Computed values

- NbWC [P3m1]: DFT (r2SCAN) density 12.09 g/cm³, cohesive energy 7.66 eV/atom, states at Fermi level 0.354 per eV per atom
- Ag2ZnSiTe4 [I-4, No. 82], H(i) defect: the study of a defect (r2SCAN, against HSE06's band edges) defect's formation energy in mid-gap, under the growth that favours it 1.64 eV
- BaIrAl2 [Cmcm, No. 63]: DFT (r2SCAN) mean energy of a set of vacancies 1.85 eV
- KGeNbO5 [P-1, No. 2]: DFT (r2SCAN) shear modulus 47 GPa, Young's modulus 114 GPa
- MgPtAl2O6 [P-1, No. 2]: DFT (r2SCAN) density 6.42 g/cm³, energy above competing phases 57 meV/atom, cohesive energy 5.57 eV/atom
- Sc4NiSi8 [Pmm2, No. 25]: DFT (r2SCAN) bulk modulus 99 GPa
- LuSnF7 [P21/c]: DFT (r2SCAN) electronic permittivity by r2SCAN 2.23
- HfNb2C3 [P-3m1], dilute Cu solute: DFT (r2SCAN) heat of solution of Cu 2.52 eV, heat of solution of Cu at saturation 2.52 eV, change of volume by one atom of Cu 8.6 Å³, excess of the heat at saturation over that from the element 0.00 eV
- HfS2 [P63mc]: r2SCAN+D4 volume 23 Å³/atom
- Sn2Nb2O7 [P1, No. 1]: r2SCAN+rVV10 bulk modulus 69 GPa
- Ag2O(SO4)2 [I4_1md, No. 109]: hybrid DFT (HSE06) calculated least direct gap 2.14 eV
- Ge4Se7F2 [C2, No. 5]: r2SCAN+rVV10 density 4.45 g/cm³, energy above competing phases 12 meV/atom, cohesive energy 3.57 eV/atom
- CaBe2As2 [Pnma]: r2SCAN+rVV10 energy of the cheapest swap of two unlike atoms 4.08 eV
- YWN3 [Pna21]: HSEsol energy of formation -1.1 eV/atom
- Sr2Ag2SeSF2 [P4mm, No. 99]: r2SCAN+rVV10 volume 19 Å³/atom
- Ce2Ta2C3(001) slab [C2/m, No. 12]: DFT (PBEsol) work function 2.3 eV